formula & case & method & remark & result \\
\hline
aqueous oxidation of the Ge-Ge bond of GeH2(GeH3)-GeH3 (a cluster model of germanium) by H2O2 with H3O⁺ & one-step oxidation by 1 molar preassociated etchant with 3 added explicit waters & ωB97M-V/SMD//B3LYP-D4 & this method missed its lab check; probably too high, as this functional overestimates saddles with a long O-O bond & Gibbs energy of the transition state relative to the separated reactants (2 Ge-O bonds form, Ge-Ge breaks, O-O breaks and H transfer, 25 °C) 148.3 kJ/mol \\
breaking of the silicon-silicon bond in Si(SiH$_3$)$_2$(OH)-SiH$_3$ (a molecular model of silicon) by liquid water & no further explicit waters, etchant at 1 mol/L, direct path with no adduct & r2SCAN-D4/SMD//B3LYP-D4 & this method missed its lab check & Gibbs energy of the transition state relative to the separated reactants (Si-O forms, Si-Si breaks and H transfer, 25 °C) 149.1 kJ/mol; ΔG of the product complex vs. separated reactants (25 °C) -63.0 kJ/mol \\
oxidation of Ge(GeH$_3$)$_2$(SiH$_3$)-H (a cluster analogue of SiGe) at its Ge-H bond by ethaneperoxoic acid in aqueous media & oxidation by a one-step mechanism, 1 mol dm⁻³ etchant, 3 explicit water molecules added & ωB97M-V/C-PCM//B3LYP-D4 & this method missed its lab check; probably too high, as this functional overestimates saddles with a long O-O bond & ΔG(separated reactants → TS, 25 °C) for concerted formation of Ge–O and H–O and cleavage of Ge–H and O–O 140.3 kJ/mol \\
oxidation in water of the germanium–hydrogen bond of GeH(GeH$_3$)$_2$-H, a cluster representing germanium, by H$_2$O$_2$ & oxidation by a one-step mechanism, 1 mol dm⁻³ etchant, 4 explicit water molecules added & ωB97M-V/SMD//B3LYP-D4 & this method missed its lab check; probably too high, as this functional overestimates saddles with a long O-O bond & Gibbs energy of activation Δ‡G from separate reactants (T = 25 °C, making Ge–O and H–O, breaking Ge–H and O–O, transferring 3 H) 157.9 kJ/mol \\
Ge-Si bond oxidation by H$_2$O$_2$ + H$_3$O⁺ (aqueous, GeH$_2$(SiH$_3$)-SiH$_3$ cluster as a model for SiGe) & one-step oxidation by 1 molar preassociated etchant with 3 added explicit waters & ωB97M-V/SMD//B3LYP-D4 & this method missed its lab check; probably too high, as this functional overestimates saddles with a long O-O bond & Gibbs energy of the transition state relative to the separated reactants (Ge-O forms, Si-O forms, Ge-Si breaks, O-O breaks and 2 H transfers, 25 °C) 143.8 kJ/mol \\
aqueous oxidation of the Ge-Ge bond of GeH2(GeH3)-GeH3 (a cluster model of germanium) by peracetic acid with HF & one-step oxidation by 1 molar preassociated etchant with 3 added explicit waters & ωB97M-V/C-PCM//B3LYP-D4 & this method missed its lab check; probably too high, as this functional overestimates saddles with a long O-O bond & Gibbs energy of the transition state relative to the separated reactants (2 Ge-O bonds form, Ge-Ge breaks, O-O breaks and H transfer, 25 °C) 164.7 kJ/mol \\
aqueous oxidation of the Si-Si bond of SiH2(SiH3)-SiH3 (a cluster model of silicon) by H2O2 with H3O⁺ & one-step oxidation by 1 molar preassociated etchant with 3 added explicit waters & ωB97M-V/C-PCM//B3LYP-D4 & this method missed its lab check; probably too high, as this functional overestimates saddles with a long O-O bond & Gibbs energy of the transition state relative to the separated reactants (2 Si-O bonds form, Si-Si breaks, O-O breaks and 2 H transfers, 25 °C) 135.4 kJ/mol \\
oxidation of Si(GeH$_3$)(SiH$_3$)$_2$-H (a cluster analogue of SiGe) at its Si-H bond by ethaneperoxoic acid in aqueous media & oxidation by a one-step mechanism, 1 mol dm⁻³ etchant, 3 explicit water molecules added & ωB97M-V/C-PCM//B3LYP-D4 & this method missed its lab check; probably too high, as this functional overestimates saddles with a long O-O bond & Gibbs energy of activation Δ‡G from separate reactants (T = 25 °C, making Si–O and H–O, breaking Si–H and O–O, transferring 2 H) 157.0 kJ/mol \\
hydrolytic cleavage by H$_3$O⁺(aq) of the Si–O bond in Si(CH$_3$)$_3$-OSi(CH$_3$)$_3$ & reactants plus 3 explicit H2O, etchant conc. 1 M, direct non-adduct route & PBE0-D3(BJ)/SMD//B3LYP-D4 & this method missed its lab check; a structure keeps a stray imaginary mode; probably too high, as the hydronium must stay beside the bond & Gibbs energy of the transition state relative to the separated reactants (Si-O forms and Si-O breaks, 25 °C) 91.6 kJ/mol \\
aqueous Hf–N bond scission via acid hydrolysis with H$_3$O⁺ in a Hf(OH)$_3$-NHHf(OH)$_3$ cluster representing the oxidized surface of hafnium nitride & explicit solvation by 3 extra waters, 1 molar etchant, hydrolytic mechanism & r2SCAN-D4/SMD//B3LYP-D4 & this method missed its lab check; no saddle was found, so a constrained structure stands in for it; includes the metal's uptake of water; the metal may hold too few waters; forms with a further bridge, which can be much lower, were left out & Gibbs energy of the activated complex for hafnium–nitrogen bond rupture minus that of the isolated reactants at 25 °C -116.2 kJ/mol \\
aqueous-phase oxidative attack of H$_2$O$_2$ on the Ge–Ge bond of a Ge(GeH$_3$)$_2$(OH)-GeH$_3$ cluster representing germanium & oxidation by a one-step mechanism, 1 mol dm⁻³ etchant, 3 explicit water molecules added & ωB97M-V/SMD//B3LYP-D4 & this method missed its lab check; probably too high, as this functional overestimates saddles with a long O-O bond & Gibbs energy of the transition state relative to the separated reactants (2 Ge-O bonds form, Ge-Ge breaks, O-O breaks and 2 H transfers, 25 °C) 160.2 kJ/mol \\
cleavage of the Ti–O bond of the titanium silicate cluster model Ti(OH)$_3$-OSi(OH)$_3$ by OH⁻ in water & explicit solvation by 3 extra waters, 1 molar etchant, hydrolytic mechanism & ωB97M-V/SMD//B3LYP-D4 & this method missed its lab check; the vibrations don't confirm a saddle; includes the metal's uptake of water; the metal may hold too few waters; forms with a further bridge, which can be much lower, were left out & Gibbs energy of the activated complex for titanium–oxygen bond rupture minus that of the isolated reactants at 25 °C -14.0 kJ/mol \\